1. trigonal Pb2SiGeSn2 [P3m1]: PET-OMat-S (machine-learned potential) V/N 34 Å³ per atom
2. monoclinic Au5Li2 [C2/m]: PBE V/N 17 Å³ per atom
3. rhombohedral NiCoSi4 [R-3m]: PET-OMat-S (machine-learned potential) V/N 13 Å³ per atom
4. rhombohedral Cd5S3SeTe [R3m]: PET-OMat-S (machine-learned potential) V/N 29 Å³ per atom